DFT results

Crystal  Symmetry  Case  Method  Remark  Electron band mass [m_0]
rhombohedral SnSi₅C₄Ge₂  R3  -  DFT-LDA  -  0.36
Ge₂SbScSe₅  -  nanosheet, in-plane strain: +1%, biaxial  DFT (PBEsol)  doubtful  0.31
Li4AuF5  R-3m  on the lattice of Li4AgF5  DFT (PBE)  -  2.10
HfSnO4  P2/c  -  DFT (PBEsol)  -  0.44
cubic potassium hexabromoselenate  Fm-3m  -  r2SCAN meta-GGA  -  0.36
CuAlBr4  C2/m  -  DFT-LDA  -  0.71
monoclinic W₅S₆Se₄  Cm  ε_biax = -1.6% in the (001) plane  DFT-LDA  doubtful  0.55
InAlAsP  Pmm2  -3% biaxial strain in the (001) plane, other dimensions held  DFT (PBEsol)  -  0.29
tetragonal CsRb₃I₂Br₂  I4/mmm  -  DFT (PBE)  -  0.38
orthorhombic Al₄PAs₃  Pmm2  ε_biax = +0.75% in the (001) plane  RPBE  doubtful  0.32
monoclinic Sn₃CdO₄  Cm  -  rev-vdW-DF2  -  0.36
orthorhombic WMo₃S₈  Imm2  ε_biax = +0.8% in the (010) plane  PBE+D3(BJ)  doubtful  0.61
rhombohedral ScYO₃  R3c  -  DFT (PBE)  doubtful  2.10
tetragonal Pb₂TiHfO₆  P4/mmm  -  DFT (PBEsol)  doubtful  0.73
hexagonal W₃MoSe₈  P-6m2  ε_biax = +1% in the (0001) plane  GFN1-xTB (tight binding)  -  1.01
tetragonal Na₂Mg₂CS  P4mm  -  WC  -  0.16
cubic BaSrTiSnO₆  F-43m  in the BaSrZrSnO₆ lattice  DFT (PBE)  -  0.43
ZrSSe  -  nanosheet  rSCAN  -  0.48
orthorhombic Sb₂PClI₂  Pmc2₁  -  PBE+D3(BJ)  -  0.47
orthorhombic Ge₃Si₇  Imm2  ε_biax = -1.6% in the (001) plane  DFT (PBEsol)  doubtful: the gap is so narrow that the bands may be inverted  0.26
trigonal TiSi₃O₈  P3m1  ε_biax = +4.5% in the (10-10) plane  GLLB-SC  doubtful  7.94
monoclinic ZrSi₂N₄  P2₁/m  -  DFT (PBE)  doubtful  1.48
tetragonal HfMoO₄  P4/mmm  -  DFT (PBEsol)  not the ground state; doubtful: the gap is so narrow that the bands may be inverted  1.28
BiSbO4  Cmmm  +1.6% biaxial strain in the (001) plane, other dimensions held  DFT (PBEsol)  doubtful  0.36
InGaO₃ II  -  ε_biax = -4.5% in the (11-20) plane  DFT (PBE)  -  0.19
orthorhombic InGaAl₄P₆  C222  +0.75% uniaxial strain parallel to [010]  GLLB-SC  doubtful  0.38
GeSi3O8  Pmmm  at 15 GPa  GLLB-SC  -  0.52
rhombohedral LiHNb₂O₆  R3  at 3 gigapascals  TPSS  doubtful  1.52
trigonal Mo₂Se₃Te  P3m1  -  r2SCAN meta-GGA  -  0.53
Ca2BiNbO6  I4/m  on the lattice of Sr2BiNbO6  DFT (PBE)  -  0.59
polar orthorhombic zirconia  -  -  r2SCAN+rVV10  doubtful  1.31
rhombohedral ScInO₃  R32  ε_biax = +2% in the (0001) plane  DFT (PBE)  -  0.32